{"compound": "C3 Ge2 Si1", "space_group": "P3m1", "method": "GFN1-xTB (tight binding)", "volume [Å³/atom]": 12.0}
{"compound": "TaTi3C2N2", "space_group": "P4/mmm", "method": "DFT-r2SCAN", "density of states within about 0.2 eV of the Fermi level [states/eV per atom]": 0.347}
{"compound": "Ni2 Ti1", "space_group": "Fd-3m", "method": "TM", "density of states within about 0.4 eV of the Fermi level [states/eV per atom]": 1.326}
{"compound": "Ga1 In1 S3", "space_group": "Cmc21", "system": "-3% uniaxial strain parallel to [100]", "method": "DFT (LDA)", "remark": "without LO-TO splitting", "highest zone-center phonon frequency [cm-1]": 392}